First-principles data

Crystal, System, Method, Remark, Isotropic part of the ¹¹⁵In hyperfine tensor [MHz], A_min(¹¹⁵In) (hyperfine principal value of smallest magnitude) [MHz], Principal ¹¹⁵In hyperfine coupling constant of intermediate magnitude [MHz], Principal ¹¹⁵In hyperfine coupling constant of greatest magnitude [MHz]
amorphous InGaZnO4 with a low mass density of 5.53 g cm⁻³, "In atom (neighbours O at 2.10, 2.15, 2.26 and 2.49 Å; H at 2.44 Å; nearest metal Zn at 2.72 Å; 2.27 Å from the defect) with the most spin in its sphere at an O vacancy holding one H (charge 0; as H on metal; the missing O was bonded to 1 In, 1 Ga and 1 Zn; nearest metals Ga at 1.7 Å, Zn at 2.2 Å, In at 2.3 Å, Ga at 2.8 Å and Ga at 3.3 Å)", HSE06 on r2SCAN geometries, not checked against measurements; a learned potential made the glass; it may ionize in a larger cell; this method's Ga and In couplings were 30 to 70% too small in two measured radicals; the isotropic part lacks core polarization; this form is never the stable one in HSE06, 7664, 7604, 7608, 7780